DFT results

PBEsol gives Hf2Sn [Cmmm] (+2% biaxial strain in the (100) plane, other dimensions held) (remark: without LO-TO splitting) a top zone-centre optical mode of 166 cm⁻¹.

PBEsol gives PbCa₃O₅ [P4̄3m, No. 215] (remark: without LO-TO splitting) a top zone-centre optical mode of 567 cm⁻¹.

PBEsol predicts that monoclinic HfO₂ [P2₁/c, No. 14] (+3.38% shear, axes [001] and [010]) (remark: without LO-TO splitting) has a top zone-centre optical mode of 759 cm⁻¹. Experiment gives unstrained HfO2 (monoclinic, P21/c) a highest zone-centre phonon of 774 cm⁻¹ (highest Raman-active mode, Raman spectroscopy).

LDA gives IrLiO₂ [P3̄m1, No. 164] (remark: without LO-TO splitting) a top zone-centre optical mode of 545 cm⁻¹.

r2SCAN predicts that Nb₅TaAs₂P₄ [Imm2, No. 44] (biaxial ε_∥ = -1%, (001) plane) (remark: without LO-TO splitting) has a top zone-centre optical mode of 392 cm⁻¹.

AM05 gives ZnAgPt₂ [P4/mmm, No. 123] (under 6 GPa) (remark: without LO-TO splitting) a top zone-centre optical mode of 237 cm⁻¹.

MACE-MPA-0 (machine-learned potential) predicts that VMoTi₂N₄ [P3m1, No. 156] (remark: without LO-TO splitting) has a top zone-centre optical mode of 572 cm⁻¹.

GFN1-xTB (tight binding) gives ZrMoS4 [Cm] (remark: doubtful: it relaxed to a cell whose proportions differ from the given one's by over 8%; without LO-TO splitting) a top zone-centre optical mode of 343 cm⁻¹.

SevenNet-0 (machine-learned potential) predicts that In2Al3As3P2 [Imm2] (remark: without LO-TO splitting) has a top zone-centre optical mode of 377 cm⁻¹.

r2SCAN gives InAlPAs [R3m] (remark: without LO-TO splitting) a top zone-centre optical mode of 419 cm⁻¹.

PET-OMat-S (machine-learned potential) predicts that L12 Ru₃Nb [Pm3̄m, No. 221] (biaxial ε_∥ = -1.6%, (111) plane) (remark: without LO-TO splitting) has a top zone-centre optical mode of 218 cm⁻¹.

PBEsol gives NbBiBa₂O₆ [R3̄, No. 148] (remark: without LO-TO splitting) a top zone-centre optical mode of 740 cm⁻¹.